Simulation summary

crystal  system  theory  remark  result
amorphous InGaZnO_x (In/Ga/Zn molar ratio 1/3/2)  O atom (bonded to 1 In and 2 Ga at 1.85 to 2.22 Å), defect-free, quenched sample 2  LAK on r2SCAN geometries  such values missed their lab check; a learned potential made the glass  quadrupole coupling C_Q of ¹⁷O 4.66 MHz
amorphous In-Ga-Zn oxide (In:Ga:Zn = 1:2:1)  O atom (bonded to 2 In, 1 Ga and 1 Zn; 3.84 Å from the defect) at interstitial H (charge -1; as H on metal; nearest metals Zn at 1.6 Å, Ga at 1.8 Å, In at 3.1 Å, Ga at 3.2 Å and Ga at 3.2 Å)  DFT (r2SCAN)  such values missed their lab check; a learned potential made the glass; usually not the lowest form at this charge  quadrupole coupling C_Q of ¹⁷O 3.40 MHz; field-gradient asymmetry η 0.56
InGaZnO4 (amorphous, low density, 4.75 g/cm³)  O atom (bonded to 1 In and 2 Ga; 3.79 Å from the defect) at interstitial H (charge -1; as H on metal; nearest metals Zn at 1.7 Å, In at 2.2 Å, In at 2.2 Å, Ga at 2.9 Å and In at 3.3 Å)  HSE06 on r2SCAN geometries  such values missed their lab check; a learned potential made the glass; usually not the lowest form at this charge; includes a lasting rearrangement of the glass  quadrupole coupling C_Q of ¹⁷O 6.18 MHz
amorphous InGaZnO_x (In/Ga/Zn molar ratio 2/1/1)  O atom (bonded to 1 In, 1 Ga and 1 Zn; 3.42 Å from the defect) at interstitial H (charge -1; as a hydroxyl; nearest metals Zn at 2.1 Å, Zn at 2.3 Å, Ga at 2.3 Å, In at 2.7 Å and In at 3.0 Å)  HSE06 on r2SCAN geometries  such values missed their lab check; a learned potential made the glass; it may ionize in a larger cell; metals trap two of the electrons, and in HSE06 such forms are almost never as stable as charge +1  quadrupole coupling C_Q of ¹⁷O 4.48 MHz
amorphous InGaZnO_x (In/Ga/Zn molar ratio 5/1/6)  O atom (bonded to 1 In, 1 Ga and 1 Zn; 2.86 Å from the defect) at an O vacancy holding one H (charge +1; as H on metal; the missing O was bonded to 1 In, 1 Ga and 1 Zn; nearest metals Ga at 1.8 Å, Zn at 2.0 Å, In at 2.5 Å, Zn at 3.3 Å and In at 3.8 Å)  DFT (r2SCAN)  such values missed their lab check; a learned potential made the glass  quadrupole coupling C_Q of ¹⁷O -4.27 MHz; field-gradient asymmetry η 0.81
amorphous In-Zn oxide (In:Zn = 1:1)  O atom (bonded to 4 In at 2.09 to 2.26 Å), defect-free, quenched sample 4  r2SCAN with semicore states  such values missed their lab check; a learned potential made the glass  quadrupole coupling C_Q of ¹⁷O -3.10 MHz
amorphous InGaZnO_x (In/Ga/Zn molar ratio 5/1/3)  O atom (bonded to 3 In; to 3 In and 1 Zn without the defect; 1.67 Å from the defect) at interstitial H (charge +1; as a hydroxyl; nearest metals Zn at 2.2 Å, Ga at 2.4 Å, In at 2.5 Å, In at 2.8 Å and In at 2.9 Å)  DFT (r2SCAN)  such values missed their lab check; a learned potential made the glass  quadrupole coupling C_Q of ¹⁷O 3.78 MHz; field-gradient asymmetry η 0.71
amorphous In-Ga-Zn oxide (In:Ga:Zn = 2:1:2)  O atom (bonded to 2 Ga and 1 Zn; to 1 In and 2 Ga without the defect; 2.65 Å from the defect) at interstitial H (charge -1; as H on metal; nearest metals Ga at 1.7 Å, Ga at 1.8 Å, In at 2.7 Å, Zn at 3.0 Å and Ga at 3.3 Å)  DFT (r2SCAN)  such values missed their lab check; a learned potential made the glass; usually not the lowest form at this charge  quadrupole coupling C_Q of ¹⁷O 3.97 MHz; field-gradient asymmetry η 0.39
amorphous In-Zn-O with In:Zn = 1:2  O atom (bonded to 4 Zn at 1.95 to 2.11 Å), defect-free, quenched sample 1  r2SCAN with semicore states  such values missed their lab check; a learned potential made the glass  quadrupole coupling C_Q of ¹⁷O 3.10 MHz
amorphous InGaZnO_x (In/Ga/Zn molar ratio 4/2/3)  O atom (bonded to 1 Ga and 2 Zn; to 1 In, 1 Ga and 2 Zn without the defect; 3.30 Å from the defect) at interstitial H (charge +1; as a hydroxyl; nearest metals Zn at 2.3 Å, Zn at 2.4 Å, In at 2.7 Å, In at 2.8 Å and Ga at 2.9 Å)  HSE06 on r2SCAN geometries  such values missed their lab check; a learned potential made the glass; the structure isn't a minimum in HSE06; includes a lasting rearrangement of the glass  quadrupole coupling C_Q of ¹⁷O 4.55 MHz
amorphous In-Zn-O with In:Zn = 1:3  O atom (bonded to 3 In and 1 Zn at 2.15 to 2.17 Å), defect-free, quenched sample 4  r2SCAN with semicore states  such values missed their lab check; a learned potential made the glass  quadrupole coupling C_Q of ¹⁷O 1.78 MHz
amorphous InGaZnO_x (In/Ga/Zn molar ratio 2/2/1)  O atom (bonded to 1 Ga and 2 Zn at 1.86 to 2.02 Å), defect-free, quenched sample 8  HSE06 on r2SCAN geometries  such values missed their lab check; a learned potential made the glass  quadrupole coupling C_Q of ¹⁷O -2.75 MHz
amorphous InGaZnO_x (In/Ga/Zn molar ratio 10/1/1)  O atom (bonded to 3 In and 1 Zn; 3.32 Å from the defect) at interstitial H (charge -1; as a hydroxyl; nearest metals Ga at 2.4 Å, In at 2.8 Å, In at 3.0 Å, In at 3.1 Å and In at 3.1 Å)  LAK on r2SCAN geometries  such values missed their lab check; a learned potential made the glass; metals trap two of the electrons, and in HSE06 such forms are almost never as stable as charge +1; includes a lasting rearrangement of the glass  quadrupole coupling C_Q of ¹⁷O 2.21 MHz
amorphous In-Ga-O with In:Ga = 2:1  O atom (bonded to 4 In at 2.17 to 2.22 Å), defect-free, quenched sample 2  LAK on r2SCAN geometries  such values missed their lab check; a learned potential made the glass  quadrupole coupling C_Q of ¹⁷O 1.96 MHz
amorphous In-Zn-O with In:Zn = 5:1  O atom (bonded to 3 In and 1 Zn; 2.65 Å from the defect) at interstitial H (charge -1; as H on metal; nearest metals In at 1.9 Å, In at 1.9 Å, Zn at 2.8 Å, Zn at 2.9 Å and In at 3.1 Å)  HSE06 on r2SCAN geometries  such values missed their lab check; a learned potential made the glass; usually not the lowest form at this charge; includes a lasting rearrangement of the glass  quadrupole coupling C_Q of ¹⁷O -2.10 MHz
amorphous In-Ga-O with In:Ga = 1:1  O atom (bonded to 1 In and 2 Ga; 3.42 Å from the defect) at an O vacancy (charge +2; the missing O was bonded to 3 In and 1 Ga; nearest metals Ga at 2.0 Å, In at 2.3 Å, In at 2.5 Å, In at 2.7 Å and In at 3.3 Å)  LAK on r2SCAN geometries  such values missed their lab check; a learned potential made the glass  quadrupole coupling C_Q of ¹⁷O 5.02 MHz
amorphous In2O3  O atom (neighbours In at 2.09 Å (which has 5 O), In at 2.13 Å (6 O), In at 2.13 Å (5 O), In at 2.58 Å (6 O); 2.78 Å from the defect) at an O vacancy holding two H (charge 0; as two H on metals; the missing O was bonded to 4 In; nearest metals In at 2.0 Å, In at 2.2 Å, In at 2.3 Å, In at 2.6 Å and In at 3.7 Å)  DFT (r2SCAN)  such values missed their lab check; a learned potential made the glass; the sign means little, as η is near 1  quadrupole coupling C_Q of ¹⁷O 3.50 MHz; field-gradient asymmetry η 0.94
amorphous In-Ga-O with In:Ga = 3:1  O atom (bonded to 3 In; 3.03 Å from the defect) at an O vacancy holding one H (charge +1; as H on metal; the missing O was bonded to 1 In and 2 Ga; nearest metals Ga at 1.8 Å, Ga at 2.2 Å, In at 2.3 Å, In at 3.2 Å and Ga at 3.2 Å)  DFT (r2SCAN)  such values missed their lab check; a learned potential made the glass  quadrupole coupling C_Q of ¹⁷O 5.78 MHz; field-gradient asymmetry η 0.47
amorphous InGaZnO_x (In/Ga/Zn molar ratio 3/1/1)  O atom (bonded to 2 In, 1 Ga and 1 Zn; 3.06 Å from the defect) at an O vacancy (charge 0; the missing O was bonded to 2 In and 2 Zn; nearest metals In at 1.7 Å, Zn at 2.1 Å, In at 2.2 Å, Zn at 2.6 Å and Ga at 3.2 Å)  LAK on r2SCAN geometries  such values missed their lab check; a learned potential made the glass  quadrupole coupling C_Q of ¹⁷O 1.50 MHz
amorphous In-Ga-O with In:Ga = 1:2  O atom (bonded to 3 In and 1 Ga; 3.90 Å from the defect) at interstitial H (charge +1; as a hydroxyl; nearest metals Ga at 2.3 Å, In at 2.5 Å, In at 2.5 Å, Ga at 2.7 Å and Ga at 2.9 Å)  LAK on r2SCAN geometries  such values missed their lab check; a learned potential made the glass  quadrupole coupling C_Q of ¹⁷O -3.01 MHz
amorphous InGaZnO_x (In/Ga/Zn molar ratio 3/2/1)  O atom (bonded to 2 In and 2 Zn; to 2 In and 1 Zn without the defect; 2.56 Å from the defect) at interstitial H (charge -1; as H on metal; nearest metals In at 1.9 Å, In at 2.0 Å, Ga at 2.8 Å, Ga at 3.0 Å and In at 3.5 Å)  LAK on r2SCAN geometries  such values missed their lab check; a learned potential made the glass; the structure isn't a minimum in HSE06; usually not the lowest form at this charge  quadrupole coupling C_Q of ¹⁷O -2.21 MHz
amorphous Ga2O3  O atom (bonded to 3 Ga; 2.62 Å from the defect) at interstitial H (charge +1; as a hydroxyl; nearest metals Ga at 2.5 Å, Ga at 2.6 Å, Ga at 2.9 Å, Ga at 3.0 Å and Ga at 3.3 Å)  LAK on r2SCAN geometries  such values missed their lab check; a learned potential made the glass  quadrupole coupling C_Q of ¹⁷O 5.09 MHz
amorphous Ga-Zn-O with Ga:Zn = 5:1  O atom (bonded to 3 Ga; 3.13 Å from the defect) at an O vacancy holding one H (charge +1; as H on metal; the missing O was bonded to 3 Ga; nearest metals Ga at 1.7 Å, Ga at 1.8 Å, Ga at 2.2 Å, Ga at 3.5 Å and Ga at 3.5 Å)  HSE06 on r2SCAN geometries  such values missed their lab check; a learned potential made the glass  quadrupole coupling C_Q of ¹⁷O 5.94 MHz
amorphous InGaZnO_x (In/Ga/Zn molar ratio 4/1/1)  O atom (bonded to 2 In and 1 Ga; 2.76 Å from the defect) at an O vacancy holding two H (charge 0; as two H on metals; the missing O was bonded to 3 In and 1 Ga; nearest metals In at 2.2 Å, In at 2.2 Å, In at 2.2 Å, Ga at 2.3 Å and In at 3.1 Å)  LAK on r2SCAN geometries  such values missed their lab check; a learned potential made the glass  quadrupole coupling C_Q of ¹⁷O 4.26 MHz